First-principles data

Hf4CN3 [C2/m], (010) surface, 8.0 Å film; r2SCAN meta-GGA; surface energy γ 3.2 J/m^2
InGaNSb [P3m1], (11-20) surface, 7.7 Å film; PET-OMat-S (machine-learned potential); surface energy γ 0.1 J/m^2
(11-20)-oriented Au1 Ni1 Sn2 surface [P-3m1], 8.4 Å film; r2SCAN meta-GGA (remark: doubtful: it includes the strain energy of another functional's geometry); surface energy γ 1.0 J/m^2
TiAs [P63/mmc], (11-20) surface, 5.5 Å film; DFT (PBE); surface energy γ 1.4 J/m^2
monoclinic ZrO2 [P21/c], (010) surface, 5.2 Å film; rigid-ion Morse (force field); surface energy γ 3.8 J/m^2 [measured: ZrO2 (monoclinic, P21/c): mean surface energy 2.9 J/m² (surface enthalpy, hydrated surface, averaged over facets, calorimetry on nanoparticles)]
(110)-oriented ordered Sc0.5In0.5N surface [P4/mmm], 11.3 Å film; revPBE (remark: doubtful: it includes the strain energy of another functional's geometry); surface energy γ 0.6 J/m^2
(11-20)-oriented ordered AlP0.8As0.2 surface [R3m], 7.9 Å film; DFT (PBE); surface energy γ 0.8 J/m^2
(110)-oriented ordered In0.5Ga0.5Se surface [P4/mmm], 8.6 Å film; vdW-DF-C09 (remark: doubtful: it includes the strain energy of another functional's geometry); surface energy γ 0.5 J/m^2